compound; space group; theory; remark; result
Cs3RbN6Cl2; P4; r2SCAN+D3(BJ); -; "relative permittivity ε_r (electronic contribution, averaged over directions) 2.594; directionally averaged long-wavelength refractive index 1.611; optical birefringence (extraordinary minus ordinary) -0.095"
TaIrCu4; F-43m, cubic; r2SCAN+SOC; -; theoretical VBM–CBM gap 0.00 eV
Pd4CuIn; P3m1, trigonal; HSEsol; -; "D(E) averaged from about 0.2 eV below to about 0.2 eV above E_F 0.473 states/eV per atom; spin polarization near the Fermi level -37.49 %"
SrSnS2; P4/mmm, tetragonal; optB88-vdW; -; mean atomic volume 26.2 Å³/atom
Li2ZnSiTe4; I-42m, tetragonal; r²SCAN; -; electron effective mass m* 0.26 m_e
MgCdZn2Se4; Amm2, orthorhombic; r²SCAN; -; electron effective mass m* 0.14 m_e
Lu2HfIr3Co3In3; Imm2, orthorhombic; r²SCAN; not the ground state; formation energy -0.49 eV atom⁻¹
Co3Ni; Pm-3m, cubic; HSE06; -; "D(E) averaged from about 0.4 eV below to about 0.4 eV above E_F 0.421 states/eV per atom; spin polarization near the Fermi level -48.22 %; largest local magnetic moment (spin contribution) 2.079 μ_B"